With r²SCAN shifted to the HSE06 gap, we obtain for lithium beryllium phosphate (I-4, no. 82) a refractive index in the long-wavelength limit of 1.57, a high-frequency dielectric constant of 2.48, a RI at 589 nm of 1.58, a Δn(λ → ∞) of 0.005, a refractive-index anisotropy at 589 nm of 0.005 and a V-number of 95.
Calculations on Ca2Ni6AlSi (R-3, no. 148) with r²SCAN yield a real part of the dielectric constant at a wavelength of 633 nm of -2.3 and an imaginary dielectric function ε_2(633 nm) of 17.
With r²SCAN+rVV10, we obtain for Tl2BaSn2Se4 (C2/m) an energy above hull (E_hull) of 61 meV/atom, a cohesion energy of 3.58 eV atom⁻¹, a crystallographic density D_x of 6.51 g/cm3 and an E_form (SOC) of -0.811 eV atom⁻¹.
With r²SCAN, we obtain for ruthenium (Fmm2, no. 42) an average Bader volume per Ru atom of 13.7 Å³.
Calculations on AgCr2O6 (P-1) with r²SCAN+U yield a Cr–O nearest-neighbor distance of 1.60 Å and an Ag–O nearest-neighbor distance of 2.27 Å.
Calculations on Mn2MoGa (P4/mmm, no. 123) with r²SCAN yield a magnitude of the Mo quadrupole coupling constant of 3.03 MHz, a max. NQR freq. (Mo) of 0.910 MHz, a principal component of the electric field gradient at the gallium site of -6.76 ×10²¹ V/m², an EFG asymmetry parameter η at the Ga site of 0.00, a magnitude of the Ga quadrupole coupling constant of 27.9 MHz and a max. NQR freq. (Ga) of 14.0 MHz.
Calculations on Sr3TiTa4O15 (Pc, no. 7) with r²SCAN yield a principal component of the electric field gradient at the titanium site of 3.64 ×10²¹ V/m², an EFG asymmetry parameter η at the Ti site of 0.06, a magnitude of the Ti quadrupole coupling constant of 21.8 MHz and a max. NQR freq. (Ti) of 4.66 MHz.
With r²SCAN+U, we obtain for K2CrCl5·H2O (Pnma) a formation energy per atom of -1.7 eV atom⁻¹.
Calculations on AgZrSnS4 (Imma, no. 74) with r²SCAN yield a maximum ρλ over the transport axes of 47.6 ×10⁻¹⁶ Ω m².
With r²SCAN, we obtain for CaSc2Mg3 (P4/mmm) an average Bader volume per Ca atom of 17.8 Å³, an average Bader volume per Sc atom of 19.4 Å³ and an average Bader volume per Mg atom of 32.5 Å³.
With r²SCAN, we obtain for YMgZr2Ir4 (R-3m, no. 166) a mean atomic volume of 18 Å3/atom.
With r²SCAN, we obtain for YbH2 (Fm-3m) a net magnetic moment μ of 0.0 μB per atom.
Calculations on SrRhB (P4/nmm, no. 129) with r²SCAN+rVV10 yield a principal component of the electric field gradient at the strontium site of -7.08 ×10²¹ V/m², an EFG asymmetry parameter η at the Sr site of 0.00, a magnitude of the Sr quadrupole coupling constant of 52.2 MHz, a max. NQR freq. (Sr) of 8.70 MHz, a principal component of the electric field gradient at the rhodium site of 11.1 ×10²¹ V/m² and an EFG asymmetry parameter η at the Rh site of 0.00.
Calculations on KCaCrBr6 (P-31c) with r²SCAN+U+rVV10 yield a volume magnetization μ_0M of 0.12 T.
With r²SCAN, we obtain for Na2CdF4 (Pbam, no. 55) a valence-band separation E_v1 − E_v2 of 0.00 eV.
Calculations on TbMnSi (P4/nmm) with r²SCAN yield an elastic tensor component C11 of 161 GPa, an elastic tensor component C12 of 38.5 GPa, an elastic tensor component C13 of 53.7 GPa, an elastic tensor component C33 of 159 GPa, an elastic tensor component C44 of 66.0 GPa and an elastic tensor component C66 of 80.4 GPa.
Calculations on Cu12GeSi3 (P4/mmm, no. 123) with r²SCAN yield a Cu–Si nearest-neighbor distance of 2.53 Å, a NN Cu–Cu separation of 2.54 Å and a Cu–Ge nearest-neighbor distance of 2.56 Å.
With r²SCAN, we obtain for K2Pt(NO2)4Cl2 (P21/c) a N–O nearest-neighbor distance of 1.22 Å, a Pt–N nearest-neighbor distance of 2.08 Å, a Pt–Cl nearest-neighbor distance of 2.34 Å and a K–O nearest-neighbor distance of 2.74 Å.
With r²SCAN, we obtain for Ca8AuP5 (I-4, no. 82) an electron band mass of 2.30 m_0.
With r²SCAN, we obtain for Li4Ce3ZrSe8 (R-3m, no. 166) a Ce atomic magnetic moment μ(Ce) of 1.05 μ_B and a Zr atomic magnetic moment μ(Zr) of 0.43 μ_B.
With r²SCAN + spin-orbit coupling, we obtain for C15H13MnN2O4 (P-1, no. 2) a valence-band spin splitting Δ_v of 0.00 meV, a spin-splitting parameter α of the valence band of 0.00 eV Å, a conduction-band spin splitting of 0.00 meV and a conduction-band spin-splitting coefficient α of 0.00 eV Å.
With r²SCAN, we obtain for FeNi5Pd2 (I4/mmm, no. 139) a calculated E_g of 0.0 eV.
With r²SCAN, we obtain for Mg3Ga2Al2 (Immm, no. 71) a NN Al–Al separation of 2.63 Å, a Ga–Al nearest-neighbor distance of 2.65 Å, a Mg–Ga nearest-neighbor distance of 2.84 Å and a Mg–Al nearest-neighbor distance of 2.95 Å.
With r²SCAN, we obtain for Na2BaMg(PO4)2 (P-3m1, no. 164) a modulus of rigidity (G) of 51.0 GPa, a Young's modulus (Y) of 129 GPa, a Poisson's ratio σ of 0.26, a crystallographic density D_x of 3.87 g/cm3, a modulus of hydrostatic compression of 89.0 GPa and a universal elastic anisotropy (A_U) of 0.14.
With r²SCAN shifted to the HSE06 gap, we obtain for potassium indium tungstate (P-3m1, no. 164) an ordinary-ray index of refraction at a wavelength of 589 nm of 1.76 and a n_c(589 nm) of 1.81.
With r²SCAN, we obtain for Zr5Ga2Bi (I4/mcm, no. 140) a Zr 4d PDOS per atom integrated over occupied states of 3.1, an occupied Zr 4d band center relative to the Fermi level of -1.35 eV, a Ga 4s PDOS per atom integrated over occupied states of 1.1, an occupied Ga 4s band center relative to the Fermi level of -6.39 eV, a Ga 4p PDOS per atom integrated over occupied states of 2.4 and an occupied Ga 4p band center relative to the Fermi level of -1.97 eV.
Calculations on V2WAl (P4/mmm, no. 123) with r²SCAN yield a principal component of the electric field gradient at the vanadium site of -4.43 ×10²¹ V/m², an EFG asymmetry parameter η at the V site of 0.08, a magnitude of the V quadrupole coupling constant of 5.57 MHz, a max. NQR freq. (V) of 1.19 MHz, a principal component of the electric field gradient at the tungsten site of -10.1 ×10²¹ V/m² and an EFG asymmetry parameter η at the W site of 0.00.
Calculations on Tl3IClF (P21/m, no. 11) with r²SCAN+rVV10 yield a Tl–F nearest-neighbor distance of 2.46 Å, a Tl–Cl nearest-neighbor distance of 2.95 Å and a Tl–I nearest-neighbor distance of 3.46 Å.
With r²SCAN+U, we obtain for NaCo2InF8 (Cmmm, no. 65) a Curie–Weiss temperature of -11 K.
With r²SCAN, we obtain for Ca2RuRh3Si4 (P-4m2, no. 115) a modulus of rigidity (G) of 79.8 GPa, a Young's modulus (Y) of 198 GPa, a Poisson's ratio σ of 0.24, a crystallographic density D_x of 5.99 g/cm3, a modulus of hydrostatic compression of 126 GPa and a universal elastic anisotropy (A_U) of 0.32.
With r²SCAN, we obtain for Ca6Sn2ON (Fm-3m, no. 225) an intensity reflection coefficient at 450 nm of 30 %, an intensity reflection coefficient at 550 nm of 28 %, an intensity reflection coefficient at 633 nm of 24 % and an intensity reflection coefficient at 650 nm of 23 %.
Calculations on K2HfH6 (P-62m, no. 189) with r²SCAN yield a calculated E_g of 4.2 eV.